* NbAl₂ (space group Cmmm): r²SCAN volumetric mass density 5.05 g/cm^3, ΔE vs. competing phases 55 meV per atom, cohesive energy per atom 4.94 eV/atom, electronic DOS g(E_F) 0.42 per eV per atom
* Ru₃GaGe₂ (space group P3̄m1): r²SCAN net magnetic moment μ 0.00 Bohr magnetons per atom